Simulation summary

[r2SCAN meta-GGA] InGaZnO4 (amorphous), O atom (bonded to 2 In and 2 Zn; 3.44 Å from the defect) at interstitial H (charge -1; as H on metal; nearest metals Zn at 1.6 Å, In at 2.0 Å, Zn at 2.5 Å, Zn at 2.5 Å and Ga at 3.0 Å) (remark: not checked against measurements; a learned potential made the glass; usually not the lowest form at this charge; without the cell's charged background, about 0.2 eV higher per unit of positive charge; with the core hole its sign may differ): ΔE_B(O 1s, initial state) with respect to the pristine-film O average = -0.41 eV, initial-state contribution to the O 1s binding energy shift, referenced to the same atom with no defect present = -0.33 eV
[r2SCAN meta-GGA] non-crystalline In-Ga oxide of metal composition In:Ga = 1:1, O atom (bonded to 1 In and 2 Ga; 3.58 Å from the defect) at an O vacancy holding one H (charge -1; as H on metal; the missing O was bonded to 3 In; nearest metals In at 1.7 Å, In at 1.9 Å, In at 2.4 Å, Ga at 3.4 Å and In at 3.4 Å) (remark: not checked against measurements; a learned potential made the glass; metals trap two of the electrons, and in HSE06 such forms are almost never as stable as charge +1; without the cell's charged background, about 0.2 eV higher per unit of positive charge; with the core hole its sign may differ): ΔE_B(O 1s, initial state) with respect to the pristine-film O average = 0.41 eV, initial-state contribution to the O 1s binding energy shift, referenced to the same atom with no defect present = -0.01 eV
[r2SCAN meta-GGA] amorphous In-Ga-Zn oxide (In:Ga:Zn = 2:1:2), O atom (bonded to 1 In, 1 Ga and 1 Zn; 2.56 Å from the defect) at an O vacancy (charge +2; the missing O was bonded to 2 In and 1 Zn; nearest metals In at 2.1 Å, In at 2.4 Å, Zn at 2.7 Å, Ga at 3.1 Å and Zn at 3.4 Å) (remark: not checked against measurements; a learned potential made the glass; without the cell's charged background, about 0.2 eV higher per unit of positive charge; with the core hole its sign may differ): ΔE_B(O 1s, initial state) with respect to the pristine-film O average = 0.05 eV, initial-state contribution to the O 1s binding energy shift, referenced to the same atom with no defect present = 0.39 eV
[r2SCAN meta-GGA] non-crystalline Ga-Zn oxide of metal composition Ga:Zn = 1:1, O atom (bonded to 1 Ga and 2 Zn; 3.55 Å from the defect) at interstitial H (charge -1; as a hydroxyl; nearest metals Ga at 2.3 Å, Zn at 2.5 Å, Zn at 2.8 Å, Zn at 2.9 Å and Zn at 3.0 Å) (remark: not checked against measurements; a learned potential made the glass; metals trap two of the electrons, and in HSE06 such forms are almost never as stable as charge +1; includes a lasting rearrangement of the glass; without the cell's charged background, about 0.2 eV higher per unit of positive charge; with the core hole its sign may differ): ΔE_B(O 1s, initial state) with respect to the pristine-film O average = -0.47 eV, initial-state contribution to the O 1s binding energy shift, referenced to the same atom with no defect present = 0.07 eV
[r2SCAN meta-GGA] amorphous mixed oxide of indium, gallium and zinc in the atomic proportions 1:3:6, O atom (bonded to 1 Ga and 2 Zn; 3.12 Å from the defect) at an O vacancy holding one H (charge -1; as H on metal; the missing O was bonded to 1 Ga and 3 Zn; nearest metals Zn at 1.4 Å, Zn at 1.4 Å, Zn at 1.6 Å, Zn at 3.4 Å and Zn at 3.4 Å) (remark: not checked against measurements; a learned potential made the glass; metals trap two of the electrons, and in HSE06 such forms are almost never as stable as charge +1; without the cell's charged background, about 0.2 eV higher per unit of positive charge; with the core hole its sign may differ): ΔE_B(O 1s, initial state) with respect to the pristine-film O average = -0.14 eV, initial-state contribution to the O 1s binding energy shift, referenced to the same atom with no defect present = -0.05 eV
[r2SCAN meta-GGA] amorphous mixed oxide of indium, gallium and zinc in the atomic proportions 4:2:3, O atom (bonded to 1 In, 1 Ga and 2 Zn; 3.54 Å from the defect) at interstitial H (charge -1; as a hydroxyl; nearest metals Zn at 2.4 Å, Zn at 2.6 Å, Ga at 2.7 Å, In at 2.8 Å and In at 2.8 Å) (remark: not checked against measurements; a learned potential made the glass; metals trap two of the electrons, and in HSE06 such forms are almost never as stable as charge +1; without the cell's charged background, about 0.2 eV higher per unit of positive charge; with the core hole its sign may differ): ΔE_B(O 1s, initial state) with respect to the pristine-film O average = 0.04 eV, initial-state contribution to the O 1s binding energy shift, referenced to the same atom with no defect present = -0.19 eV
[r2SCAN meta-GGA] amorphous mixed oxide of indium, gallium and zinc in the atomic proportions 2:2:1, O atom (bonded to 3 In and 1 Ga; 3.14 Å from the defect) at interstitial H (charge -1; as H on metal; nearest metals In at 1.8 Å, In at 2.1 Å, Ga at 3.3 Å, Zn at 3.4 Å and In at 3.6 Å) (remark: not checked against measurements; a learned potential made the glass; usually not the lowest form at this charge; without the cell's charged background, about 0.2 eV higher per unit of positive charge; with the core hole its sign may differ): ΔE_B(O 1s, initial state) with respect to the pristine-film O average = 0.09 eV, initial-state contribution to the O 1s binding energy shift, referenced to the same atom with no defect present = -0.14 eV
[r2SCAN meta-GGA] amorphous In-Zn oxide (In:Zn = 5:1), O atom (bonded to 2 In and 1 Zn; to 3 In and 1 Zn without the defect; 3.38 Å from the defect) at an O vacancy (charge 0; the missing O was bonded to 4 In; nearest metals In at 2.0 Å, In at 2.1 Å, In at 2.3 Å, In at 2.4 Å and In at 3.5 Å) (remark: not checked against measurements; a learned potential made the glass; it may ionize in a larger cell; with the core hole its sign may differ): ΔE_B(O 1s, initial state) with respect to the pristine-film O average = -0.54 eV, initial-state contribution to the O 1s binding energy shift, referenced to the same atom with no defect present = -0.42 eV
[r2SCAN meta-GGA] amorphous mixed oxide of indium, gallium and zinc in the atomic proportions 10:1:1, O atom (bonded to 3 In and 1 Zn; 3.07 Å from the defect) at interstitial H (charge -1; as a hydroxyl; nearest metals In at 2.6 Å, Ga at 2.7 Å, In at 2.7 Å, In at 3.1 Å and Zn at 3.2 Å) (remark: not checked against measurements; a learned potential made the glass; metals trap two of the electrons, and in HSE06 such forms are almost never as stable as charge +1; includes a lasting rearrangement of the glass; without the cell's charged background, about 0.2 eV higher per unit of positive charge; with the core hole its sign may differ): ΔE_B(O 1s, initial state) with respect to the pristine-film O average = 0.38 eV, initial-state contribution to the O 1s binding energy shift, referenced to the same atom with no defect present = -0.15 eV
[r2SCAN meta-GGA] non-crystalline In-Zn oxide of metal composition In:Zn = 1:3, O atom (bonded to 1 In and 2 Zn; 2.68 Å from the defect) at an O vacancy holding one H (charge -1; as H on metal; the missing O was bonded to 2 In and 2 Zn; nearest metals Zn at 1.8 Å, In at 2.0 Å, In at 2.3 Å, Zn at 2.4 Å and Zn at 3.3 Å) (remark: not checked against measurements; a learned potential made the glass; it may ionize in a larger cell; metals trap two of the electrons, and in HSE06 such forms are almost never as stable as charge +1; without the cell's charged background, about 0.2 eV higher per unit of positive charge; with the core hole its sign may differ): ΔE_B(O 1s, initial state) with respect to the pristine-film O average = -0.30 eV, initial-state contribution to the O 1s binding energy shift, referenced to the same atom with no defect present = -0.16 eV
[r2SCAN meta-GGA] amorphous In-Ga-Zn oxide (In:Ga:Zn = 3:1:2), O atom (bonded to 1 In, 1 Ga and 1 Zn; 3.35 Å from the defect) at interstitial H (charge -1; as a hydroxyl; nearest metals Ga at 2.4 Å, In at 2.6 Å, In at 2.7 Å, Zn at 3.3 Å and In at 3.6 Å) (remark: not checked against measurements; a learned potential made the glass; it may ionize in a larger cell; metals trap two of the electrons, and in HSE06 such forms are almost never as stable as charge +1; without the cell's charged background, about 0.2 eV higher per unit of positive charge; with the core hole its sign may differ): ΔE_B(O 1s, initial state) with respect to the pristine-film O average = -0.20 eV, initial-state contribution to the O 1s binding energy shift, referenced to the same atom with no defect present = -0.02 eV
[r2SCAN meta-GGA] amorphous mixed oxide of indium, gallium and zinc in the atomic proportions 1:1:2, O atom (bonded to 2 Ga and 1 Zn; to 1 Ga and 2 Zn without the defect; 2.66 Å from the defect) at an O vacancy holding one H (charge -1; as H on metal; the missing O was bonded to 2 In and 2 Zn; nearest metals In at 1.7 Å, Zn at 1.9 Å, Zn at 2.0 Å, Zn at 2.6 Å and Zn at 3.3 Å) (remark: not checked against measurements; a learned potential made the glass; it may ionize in a larger cell; metals trap two of the electrons, and in HSE06 such forms are almost never as stable as charge +1; includes a lasting rearrangement of the glass; without the cell's charged background, about 0.2 eV higher per unit of positive charge; with the core hole its sign may differ): ΔE_B(O 1s, initial state) with respect to the pristine-film O average = -0.45 eV, initial-state contribution to the O 1s binding energy shift, referenced to the same atom with no defect present = 0.13 eV
[r2SCAN meta-GGA] In2O3 (amorphous), O atom (bonded to 4 In; 3.09 Å from the defect) at an O vacancy holding one H (charge +1; as H on metal; the missing O was bonded to 4 In; nearest metals In at 1.9 Å, In at 2.2 Å, In at 2.3 Å, In at 2.5 Å and In at 3.7 Å) (remark: not checked against measurements; a learned potential made the glass; without the cell's charged background, about 0.2 eV higher per unit of positive charge; with the core hole its sign may differ): ΔE_B(O 1s, initial state) with respect to the pristine-film O average = 0.32 eV, initial-state contribution to the O 1s binding energy shift, referenced to the same atom with no defect present = 0.12 eV
[r2SCAN meta-GGA] amorphous In-Zn oxide (In:Zn = 1:1), O atom (bonded to 2 In and 2 Zn; 2.94 Å from the defect) at an O vacancy holding one H (charge +1; as H on metal; the missing O was bonded to 3 In and 1 Zn; nearest metals Zn at 1.9 Å, In at 2.2 Å, In at 2.6 Å, In at 2.7 Å and Zn at 2.7 Å) (remark: not checked against measurements; a learned potential made the glass; without the cell's charged background, about 0.2 eV higher per unit of positive charge; with the core hole its sign may differ): ΔE_B(O 1s, initial state) with respect to the pristine-film O average = -0.16 eV, initial-state contribution to the O 1s binding energy shift, referenced to the same atom with no defect present = 0.11 eV
[r2SCAN meta-GGA] amorphous Ga-Zn oxide (Ga:Zn = 5:1), O atom (bonded to 2 Ga and 1 Zn; 2.64 Å from the defect) at interstitial H (charge -1; as H on metal; nearest metals Zn at 1.7 Å, Ga at 1.7 Å, Zn at 3.1 Å, Ga at 3.2 Å and Zn at 3.2 Å) (remark: not checked against measurements; a learned potential made the glass; usually not the lowest form at this charge; includes a lasting rearrangement of the glass; without the cell's charged background, about 0.2 eV higher per unit of positive charge; with the core hole its sign may differ): ΔE_B(O 1s, initial state) with respect to the pristine-film O average = -0.07 eV, initial-state contribution to the O 1s binding energy shift, referenced to the same atom with no defect present = 0.00 eV
[r2SCAN meta-GGA] amorphous mixed oxide of indium, gallium and zinc in the atomic proportions 1:1:4, O atom (bonded to 1 Ga and 3 Zn; 2.59 Å from the defect) at interstitial H (charge +1; as a hydroxyl; nearest metals Zn at 2.3 Å, Zn at 2.4 Å, Zn at 2.4 Å, Zn at 2.6 Å and Zn at 2.7 Å) (remark: not checked against measurements; a learned potential made the glass; includes a lasting rearrangement of the glass; without the cell's charged background, about 0.2 eV higher per unit of positive charge; with the core hole its sign may differ): ΔE_B(O 1s, initial state) with respect to the pristine-film O average = -0.11 eV, initial-state contribution to the O 1s binding energy shift, referenced to the same atom with no defect present = -0.18 eV